Simulation summary

Within LAK on r²SCAN geometries, an O atom (bonded to 3 In; 3.23 Å from the defect) at interstitial H (charge +1; as a hydroxyl; nearest metals Ga at 2.4 Å, Zn at 2.7 Å, In at 2.7 Å, Ga at 2.8 Å and In at 3.2 Å) in amorphous In-Ga-Zn-O (In:Ga:Zn = 3:2:1) (remark: such values missed their lab check; a learned potential made the glass) is found to have an electric quadrupole coupling constant C_Q of the O-17 nucleus of 3.92 MHz.
Within ωB97X-D3(BJ), the protolytic elimination of CH₃OH from Ta(CH₃O)₂(OH)₃ + H₂O to form Ta(CH₃O)(OH)₄ in the gas phase is found to have an entropy change of the reaction at 298 K and 1 bar of 17.6 J/(mol K) and a vibrational zero-point term in ΔrH of 2.5 kJ/mol.
A C substitutional on O paired with a La substitutional on Hf in m-hafnium(IV) oxide (O site, CN = 4 (Hf), d_avg = 2.20 Å, M = 0 μB (q = -1), 1 μB (q = -2), metastable at q = -1) was studied in hybrid DFT (HSE06) (remark: a lower electronic state was found; the host also self-traps holes; such values missed their lab check), where its PL FWHM (0 K, hole capture, initial charge -2) equals 0.46 eV.
Within LAK with a full core hole on r²SCAN geometries, an O atom (neighbours Ga at 1.94 Å (which has 4 O), In at 2.22 Å (5 O), In at 2.22 Å (5 O), In at 2.30 Å (6 O); 1.67 Å from the defect) at an O vacancy (charge +2; the missing O was bonded to 2 In, 1 Ga and 1 Zn; nearest metals In at 2.0 Å, Ga at 2.1 Å, In at 2.6 Å, Zn at 2.8 Å and Zn at 3.2 Å) in amorphous In-Ga-Zn-O (In:Ga:Zn = 3:1:2) (remark: such values missed their lab check; a learned potential made the glass; includes a lasting rearrangement of the glass) is found to have an O K-edge XAS onset shift vs. the same atom in the defect-free structure of 0.32 eV and an O K-edge XAS spectral centroid relative to that of the same atom in the absence of the defect of -0.52 eV.
Within HISS, oxygen vacancy in amorphous In–Ga–O (In:Ga = 1:2) (180-atom supercell, sample 4, EF at the CBM, referenced to ½O₂) (remark: a learned potential made the glass; not checked against measurements) is found to have a minimum formation energy among the sites for charge +2 of 3.16 eV.
the aqueous conversion of [La(C3H3O4)(H2O)8]²⁺ (tricapped trigonal prismatic, singlet, ligand bound by 1 carboxyl O, protonated at carboxyl O) to [La(C3H3O4)(H2O)7]²⁺ (capped square antiprismatic, singlet, ligand bound by 2 carboxyl O, protonated at carboxyl O) (balanced by liquid water; ligand, in any protonation state: malonate) was studied in r²SCAN-D4/SMD//B3LYP-D4 with no outer waters (remark: not checked against measurements), where its standard free energy change ΔG° at 25 °C equals -4.3 kJ/mol.
Interstitial P diffusion in titanium trialuminide (I4/mmm, No. 139) (migration through the Al site with P kicking out its occupant, in the [001] direction of maximum diffusivity, PH₃/H₂ atmosphere at 1 bar per gas, extrapolated from infinite dilution without compound formation) was studied in r²SCAN+rVV10 + harmonic transition-state theory on rescaled r²SCAN geometries and vibrations (remark: not checked against measurements), where its log10 P (permeability in atoms/m/s, T = 100 °C) equals -12.5, its log10 P (permeability in atoms/m/s, T = 400 °C) equals 3.7 and its log10 P (permeability in atoms/m/s, T = 800 °C) equals 11.3.
An O atom (bonded to 2 In and 2 Zn; to 2 In and 1 Zn without the defect; 2.70 Å from the defect) at an O vacancy with one H 2.2 Å away (charge -1; as H on metal; the missing O was bonded to 2 In and 1 Zn; the metals nearest to the vacant site are Zn at 1.7 Å, In at 1.7 Å, In at 1.9 Å, Zn at 3.1 Å and Zn at 3.5 Å) in amorphous In-Zn-O with In:Zn = 1:1 was studied in DFT (r2SCAN) (remark: not checked against measurements; a learned potential made the glass; it may ionize in a larger cell; metals trap two of the electrons, and in HSE06 such forms are almost never as stable as charge +1; without the cell's charged background, about 0.2 eV higher per unit of positive charge; with the core hole its sign may differ), where its initial-state O 1s core-level shift (CLS) from the mean O binding energy in the defect-free film equals -0.33 eV and its change in the atom's initial-state O 1s binding energy on introducing the defect equals 0.07 eV.
The reaction Ga* + 3 F* + PEt3(g) → Ga vacancy + GaF3(PEt3)(g) at a top Ga atom (originally bonded to 5 F) on GaF3(01-12) at its fivefold site (2.01 nm² cell) was studied in r²SCAN+rVV10 (remark: not checked against measurements), where its overall reaction energy, normalised to the number of atoms removed equals 2.76 eV.
Within a mean-field microkinetic model on optB88-vdW//rev-vdW-DF2 (worse than guessing on published processes), thermal ALD of Mo2N on Mo/N-terminated β-Mo2N(001) from Mo((CH3)3CN)2(N(CH3)2)2, then (CH3)2NNH2 (doses: 10 Pa for 2 s then 100 Pa for 10 s, with 5 s purges) (remark: this model missed its lab check; the model lacks some of a nitride's states, so a lack of growth may be false; the model has no sink for the precursor's carbon, so any that stays limits growth; saturation is unsure, as dense layers rebuild the surface; no growth of Mo2N, with solid C favoured; that may be false, as this functional puts deposition too far uphill) is found to have a net growth per cycle (GPC) of Mo at 100 °C of 0.00 atoms/nm², a net growth per cycle (GPC) of N at 100 °C of 0.00 atoms/nm², a net growth per cycle (GPC) of Mo at 200 °C of 0.00 atoms/nm², a net growth per cycle (GPC) of N at 200 °C of 0.00 atoms/nm², a net growth per cycle (GPC) of Mo at 300 °C of 0.00 atoms/nm² and a net growth per cycle (GPC) of N at 300 °C of 0.00 atoms/nm².
An In atom (bonded to 5 O at 2.05 to 2.16 Å) in amorphous In-Ga-O with In:Ga = 1:1 (quenched sample no. 8, free of defects) was studied in HSE06 on r²SCAN geometries (remark: such values missed their lab check, which had only other elements; a learned potential made the glass), where its quadrupole coupling constant C_Q of ¹¹⁵In equals 280 MHz.
Within ωB97X-D3(BJ), the product complex of the gas-phase protolysis Ru(OH)2F3 + H2O → Ru(OH)3F2 + HF (doublet) is found to have a ΔS with respect to the free reactants at 298 K and 1 bar of -148.8 J/(mol K), a F–H distance for the extra bond between the two reactants of 1.50 Å, a Mayer bond order of the extra fluorine–hydrogen bond connecting the two reactant fragments of 0.14, a sum of Hirshfeld atomic charges Σq over the fragment from reactant 1 of -0.07 e and a summed atomic spin populations Σρ_spin of the reactant 1 fragment of 1.00.